When RuNiP [P6̄2m] is calculated with r²SCAN, the volume is 12 Å³/atom.

We ran PBEsol on InAl3N3As [Pm] and found that its volume is 14 Å³/atom.

We ran PBEsol on Sr₂IrCuC [P4/mmm] (remark: without LO-TO splitting) and found that its highest zone-center phonon frequency is 778 cm-1.

We ran r²SCAN on HfAuAgZn [F4̄3m] and found that its lowest optical phonon at the zone centre (negative if imaginary) is 99.61 cm⁻¹.

We ran r²SCAN on Mn₂CdGe [I4mm] (remark: doubtful: the cells may be in different spin or electronic states, so their differences needn't come from the stated change) and found that its density is 8.277 g/cm³, its mean distance to the nearest neighbour is 2.475 Å, its lattice constant a is 2.793 Å, its lattice constant c is 15.16 Å and its mean distance from the Cd site to its 10 nearest neighbours is 2.840 Å.

We ran r²SCAN on Cu₅AgSi [P4/mmm] (constrained to the Pd₅AgSi lattice) and found that its resistivity from phonons at 300 K (in the basal plane) is 16.00 μΩ cm, its resistivity from phonons at 300 K (along c) is 17.12 μΩ cm, its electron-phonon coupling constant λ is 0.655 and its electrons' mean free path at 300 K is 6.241 nm.

We ran r²SCAN on ordered BaS₀.₅Te₀.₅ [R3̄m] and found that its lowest optical phonon at the zone centre (negative if imaginary) is 70.33 cm⁻¹, its mean lattice thermal conductivity at 300 K is 2.942 W/(m K), its lattice thermal conductivity across the c axis at 300 K is 2.774 W/(m K), its lattice thermal conductivity along the c axis at 300 K is 3.278 W/(m K) and its mean lattice thermal conductivity at 300 K with a single isotope of each element is 2.970 W/(m K).

We ran PBEsol+SOC on SrZrPd₂ [P4/mmm] and found that its calculated band gap is 0.0 eV.